Relaxed structures from a DFT study of Hf on Al's site next to Ti on Al's site in AlN (P63mc)

They can include metastable forms, forms that only their symmetry keeps from distorting, and reference structures, such as a clean host or a free molecule. Many lattices were held, and may come from another functional. Learned potentials proposed many of the starting structures, and made any amorphous part.

A supercell with the defect (78 Al, 1 Hf, 80 N and 1 Ti atoms, charge -1, net moment 3 μB), relaxed in HSE06:
160
Lattice="-12.4285 0 0 6.2142 -5.3817 9.9579 -1.5536 13.4542 0" pbc="T T T"
Ti -9.347 1.583 0.016
Al -3.124 1.807 0.008
Al -10.873 4.487 0
Al -7.778 4.477 0.004
Al -9.311 7.142 0.002
Al -6.21 7.174 0.001
Al -7.759 9.856 0.003
Al -9.299 12.583 0.008
N -7.747 -0.919 1.93
N -4.653 -0.894 1.901
N -1.554 -0.895 1.9
N -6.209 1.789 1.904
N -3.107 1.797 1.909
N -0.006 1.797 1.901
N -10.882 4.493 1.911
N -7.762 4.494 1.913
N -4.663 4.482 1.904
N -1.558 4.489 1.901
N -9.319 7.165 1.904
N -6.209 7.175 1.905
N -3.111 7.172 1.9
N -0.003 7.179 1.896
N -10.87 9.862 1.894
N -7.76 9.854 1.909
N -4.66 9.868 1.9
N -1.559 9.861 1.897
N -10.882 -0.923 2.05
N -9.309 1.823 2.112
Al -10.859 0.917 2.534
Al -7.77 0.888 2.51
Al -4.661 0.897 2.495
Al -1.553 0.898 2.496
Al -9.32 3.609 2.518
Al -6.222 3.579 2.488
Al -3.106 3.588 2.49
Al 0.002 3.592 2.495
Al -10.88 6.28 2.49
Al -7.762 6.278 2.493
Al -4.662 6.272 2.488
Al -1.551 6.279 2.484
Al -9.32 8.96 2.48
Al -6.207 8.965 2.493
Al -3.11 8.966 2.483
Al 0.001 8.971 2.483
Al -10.842 11.648 2.538
Al -1.579 11.643 2.523
Al -7.752 11.657 2.488
Al -4.661 11.664 2.488
N -9.311 -1.802 4.423
N -6.206 -1.787 4.38
N -3.107 -1.792 4.386
N -0.017 -1.8 4.408
N -7.748 0.887 4.422
N -4.655 0.897 4.395
N -1.555 0.895 4.395
N 1.532 0.9 4.437
N -9.323 3.622 4.426
N -6.216 3.583 4.389
N -3.1 3.583 4.388
N -0.002 3.59 4.398
N -7.763 6.285 4.398
N -4.66 6.271 4.388
N -1.546 6.276 4.377
N 1.548 6.285 4.392
N -9.333 8.964 4.37
N -6.21 8.968 4.401
N -3.105 8.968 4.378
N 0.001 8.969 4.379
Al -9.319 1.801 4.95
Al -7.787 9.877 4.939
Al -7.757 -0.898 4.994
Al -4.659 -0.899 4.983
Al -1.559 -0.897 4.994
Al 1.547 -0.9 4.979
Al -6.209 1.789 4.989
Al -3.105 1.789 4.983
Al -0.008 1.797 4.998
Al -7.764 4.487 4.985
Al -4.659 4.468 4.964
Al -1.553 4.486 4.982
Al 1.549 4.494 4.991
Al -9.325 7.179 4.973
Al -6.208 7.169 4.983
Al -3.098 7.172 4.955
Al -0.003 7.179 4.98
Al -4.649 9.873 4.978
Al -1.55 9.864 4.974
Al 1.552 9.859 4.988
N -6.268 -3.556 6.803
N 0.02 -3.579 6.85
N -3.085 7.165 6.831
N -3.093 -3.585 6.874
N 3.099 -3.587 6.879
N -7.776 -0.89 6.889
N -4.667 -0.901 6.876
N -1.553 -0.898 6.882
N 1.55 -0.897 6.883
N -6.21 1.793 6.888
N -3.104 1.781 6.882
N -0.008 1.799 6.894
N 3.104 1.799 6.87
N -7.763 4.48 6.881
N -4.652 4.454 6.853
N -1.554 4.483 6.882
N 1.547 4.492 6.89
N -9.328 7.185 6.871
N -6.202 7.161 6.898
N -0.003 7.178 6.879
Al -4.61 6.25 7.411
Al -6.26 9.015 7.36
Al -3.074 8.956 7.443
Al -6.224 -1.788 7.467
Al -3.109 -1.79 7.503
Al -0.002 -1.798 7.469
Al 3.101 -1.792 7.467
Al -7.775 0.905 7.461
Al -4.66 0.889 7.477
Al -1.552 0.887 7.483
Al 1.554 0.899 7.458
Al -6.21 3.586 7.467
Al -3.099 3.572 7.47
Al -0.002 3.59 7.479
Al 3.104 3.587 7.461
Al -7.788 6.273 7.458
Al -1.552 6.279 7.485
Al 1.549 6.286 7.474
Al -0.003 8.973 7.475
Al 3.1 8.981 7.466
N -4.948 -4.352 9.157
N -1.341 -4.551 9.273
N -4.503 6.138 9.28
N -7.862 6.234 9.342
N 1.584 -4.482 9.37
N 4.602 -4.473 9.367
N 0.006 -1.788 9.373
N 3.098 -1.781 9.373
N -6.254 -1.733 9.368
N -3.111 -1.705 9.361
N -4.672 0.91 9.374
N -1.534 0.896 9.378
N 1.553 0.898 9.367
N 4.646 0.919 9.366
N -3.077 3.539 9.37
N -6.217 3.589 9.37
N 0.008 3.582 9.375
N 3.092 3.577 9.366
N -1.527 6.252 9.38
N 1.537 6.279 9.37
Hf -6.087 7.288 9.93
Al 0.041 -3.586 9.954
Al -6.322 -3.512 9.955
Al 1.545 -0.891 9.957
Al 4.638 -0.864 9.956
Al -6.221 1.794 9.953
Al 3.095 1.796 9.955
Al -4.623 4.419 9.951
Al 1.55 4.489 9.954
Al 4.64 4.469 9.952
Al -0.006 7.181 9.957
Al 3.074 7.185 9.953

A supercell with the defect (78 Al, 1 Hf, 80 N and 1 Ti atoms, charge -1, net moment 1 μB), relaxed in HSE06:
160
Lattice="-12.4285 0 0 6.2142 -5.3817 9.9579 -1.5536 13.4542 0" pbc="T T T"
Al -6.148 1.82 0.01
Al -3.118 1.809 0.007
Al -4.666 4.501 0.001
Al -1.579 4.517 0
Al -9.311 7.136 0.001
Al -6.213 7.179 0.001
Al -3.122 7.181 0
Al -7.768 9.863 0.001
Al -9.348 12.593 0.003
Al -6.231 12.566 0.002
N -7.746 -0.914 1.933
N -4.652 -0.893 1.904
N -1.553 -0.896 1.9
N -6.193 1.794 1.913
N -3.098 1.798 1.909
N 0.008 1.794 1.903
N -10.878 4.488 1.908
N -7.756 4.496 1.905
N -4.658 4.486 1.906
N -1.555 4.488 1.902
N -9.319 7.162 1.904
N -6.209 7.177 1.906
N -3.111 7.173 1.904
N -0.004 7.176 1.898
N -10.87 9.854 1.897
N -7.761 9.855 1.908
N -4.661 9.868 1.902
N -1.561 9.859 1.896
N -10.875 -0.936 2.039
N -9.278 1.815 2.037
Al -10.832 0.908 2.505
Al -7.748 0.887 2.52
Al -4.649 0.898 2.498
Al -1.543 0.897 2.494
Al -9.31 3.602 2.495
Al -6.216 3.586 2.489
Al -3.103 3.589 2.491
Al 0.004 3.59 2.493
Al -10.879 6.276 2.488
Al -7.761 6.278 2.492
Al -4.662 6.276 2.492
Al -1.553 6.279 2.487
Al -9.318 8.957 2.481
Al -6.208 8.967 2.495
Al -3.111 8.967 2.486
Al -0.002 8.969 2.485
Al -10.836 11.642 2.539
Al -1.578 11.641 2.518
Al -7.752 11.657 2.486
Al -4.66 11.663 2.489
N -9.309 -1.804 4.423
N -6.206 -1.789 4.38
N -3.106 -1.794 4.389
N -0.014 -1.8 4.406
N -7.749 0.891 4.42
N -4.652 0.897 4.396
N -1.55 0.895 4.393
N 1.546 0.903 4.414
N -9.323 3.611 4.407
N -6.216 3.584 4.388
N -3.099 3.583 4.388
N -0.001 3.591 4.396
N -7.764 6.284 4.397
N -4.66 6.273 4.394
N -1.549 6.276 4.382
N 1.547 6.283 4.389
N -9.331 8.965 4.371
N -6.21 8.967 4.403
N -3.106 8.969 4.383
N 0 8.969 4.383
Al -7.785 9.875 4.944
Al -7.756 -0.899 4.993
Al -4.66 -0.899 4.981
Al -1.557 -0.897 4.991
Al 1.55 -0.897 4.972
Al -9.317 1.802 4.96
Al -6.206 1.792 4.989
Al -3.101 1.789 4.983
Al 0 1.796 4.988
Al -7.766 4.485 4.98
Al -4.658 4.468 4.964
Al -1.553 4.486 4.984
Al 1.551 4.491 4.984
Al -9.327 7.179 4.971
Al -6.211 7.17 4.989
Al -3.099 7.174 4.962
Al -0.004 7.178 4.982
Al -4.651 9.872 4.986
Al -1.55 9.865 4.978
Al 1.552 9.858 4.989
N -6.263 -3.56 6.812
N -4.654 4.449 6.849
N -3.09 7.169 6.844
N -3.093 -3.585 6.887
N 0.017 -3.58 6.858
N 3.098 -3.585 6.879
N -7.777 -0.889 6.886
N -4.672 -0.899 6.871
N -1.551 -0.897 6.878
N 1.55 -0.893 6.878
N -6.212 1.792 6.886
N -3.104 1.78 6.88
N -0.005 1.799 6.886
N 3.103 1.8 6.872
N -7.767 4.478 6.874
N -1.556 4.485 6.884
N 1.548 4.492 6.885
N -9.335 7.188 6.864
N -6.207 7.162 6.906
N -0.006 7.179 6.881
Al -4.615 6.242 7.412
Al -6.259 9.011 7.385
Al -6.225 -1.788 7.468
Al -3.113 -1.78 7.495
Al -0.001 -1.795 7.469
Al 3.1 -1.79 7.466
Al -7.775 0.905 7.463
Al -4.662 0.889 7.477
Al -1.55 0.889 7.479
Al 1.553 0.901 7.461
Al -6.214 3.586 7.466
Al -3.101 3.57 7.471
Al -0.003 3.59 7.476
Al 3.101 3.589 7.464
Al -7.8 6.272 7.457
Al -1.556 6.28 7.491
Al 1.546 6.286 7.475
Al -3.074 8.958 7.453
Al -0.001 8.973 7.477
Al 3.1 8.981 7.467
N -4.919 -4.331 9.191
N -1.336 -4.508 9.303
N -3.125 -1.689 9.346
N -4.51 6.089 9.273
N -7.89 6.233 9.325
N 1.587 -4.478 9.373
N 4.607 -4.471 9.367
N 0.011 -1.775 9.372
N 3.095 -1.779 9.372
N -6.259 -1.731 9.367
N -4.678 0.914 9.375
N -1.534 0.897 9.374
N 1.551 0.904 9.367
N 4.64 0.918 9.367
N -3.077 3.529 9.37
N -6.229 3.581 9.369
N 0.001 3.588 9.373
N 3.085 3.578 9.367
N -1.549 6.268 9.386
N 1.523 6.282 9.371
Ti -3.098 -3.813 9.917
Al 4.632 4.476 9.947
Al 3.07 7.184 9.948
Hf -6.05 7.256 9.929
Al -6.317 -3.511 9.957
Al -4.666 -0.892 9.955
Al -1.568 -0.902 9.955
Al -6.229 1.791 9.955
Al -4.63 4.389 9.955
Al 1.545 4.493 9.954
